Calculated properties

formula & space group & case & method & remark & result \\
\hline
tetragonal Cu$_4$Zn$_5$ & I4/mmm & - & DFT (LDA) & - & average DOS within approximately ±0.2 eV of the Fermi level 0.212 states/eV per atom \\
tetragonal AuIrSc$_4$ & P4/mmm & on the lattice of Ti4IrAu & PBEsol+SOC & doubtful & average DOS within approximately ±0.2 eV of the Fermi level 1.879 states/eV per atom \\
orthorhombic Au$_2$Pd$_3$Zr & Cmmm & - & optB86b-vdW & - & average DOS within approximately ±0.2 eV of the Fermi level 0.354 states/eV per atom \\
orthorhombic Li$_2$Pb & Cmcm & - & DFT-PBEsol & - & average DOS within approximately ±0.2 eV of the Fermi level 0.276 states/eV per atom \\
ScAuCu & Cmcm & on the lattice of ScNiCu & BLYP & - & average DOS within approximately ±0.2 eV of the Fermi level 0.499 states/eV per atom \\
cubic C$_4$CrNb$_3$ & Pm$\bar{3}$m & +2% biaxial strain in the (001) plane & LAK & - & average DOS within approximately ±0.2 eV of the Fermi level 0.294 states/eV per atom; spin polarization near E$_F$ -1.89 %; largest local magnetic moment (spin contribution) 2.588 μ_B \\
cubic Ba$_2$O$_6$RuTa & Fm$\bar{3}$m & - & r²SCAN+rVV10 & - & average DOS within approximately ±0.2 eV of the Fermi level 0.331 states/eV per atom; spin polarization near E$_F$ -99.80 %; largest local magnetic moment (spin contribution) 0.678 μ_B \\
tetragonal HfNbOSc$_2$ & P4/mmm & - & DFT-r2SCAN & - & average DOS within approximately ±0.2 eV of the Fermi level 0.750 states/eV per atom \\
Sn3SiGe4 & Amm2 & +1% biaxial strain in the (100) plane, other dimensions held & optB88-vdW & - & average DOS within approximately ±0.2 eV of the Fermi level 0.091 states/eV per atom \\
trigonal STe$_5$Ti$_3$ & P3m1 & on the lattice of Hf3STe5 & DFT-HSE06 & - & average DOS within approximately ±0.2 eV of the Fermi level 0.235 states/eV per atom \\
orthorhombic Ag$_2$MoTa$_4$W & Amm2 & - & DFT-PBEsol & - & average DOS within approximately ±0.2 eV of the Fermi level 0.772 states/eV per atom; polycrystalline shear modulus in the Voigt-Reuss-Hill approximation 58.25 GPa; polycrystalline Young's modulus (Hill) 159.8 GPa; Poisson's ratio (Voigt–Reuss–Hill average) 0.372; longitudinal wave speed c$_L$ in a polycrystal 4.364 km s⁻¹; isotropic aggregate V$_S$ 1.970 km s⁻¹ \\
Nb3Se2Te4 & P3m1 & - & r²SCAN+rVV10+SOC & - & average DOS within approximately ±0.2 eV of the Fermi level 0.988 states/eV per atom \\
tetragonal AgGaY$_4$ & P4/mmm & - & HSE12s+SOC & - & average DOS within approximately ±0.2 eV of the Fermi level 1.037 states/eV per atom \\
orthorhombic AlMo$_2$Nb & Ama2 & - & SCAN & - & average DOS within approximately ±0.2 eV of the Fermi level 0.634 states/eV per atom \\
monoclinic N$_3$Nb$_5$V & Cm & - & vdW-DF3-opt2 & - & average DOS within approximately ±0.2 eV of the Fermi level 0.450 states/eV per atom \\
rhombohedral AuGa$_2$La & R$\bar{3}$m & +3% biaxial strain in the (0001) plane, other dimensions held & DFT-PBEsol & - & average DOS within approximately ±0.2 eV of the Fermi level 0.472 states/eV per atom; mean carrier speed at the Fermi energy 5.393 10⁵ m/s; strain energy per atom 25.82 meV per atom; mean in-plane stress (negative in compression) 6.004 GPa \\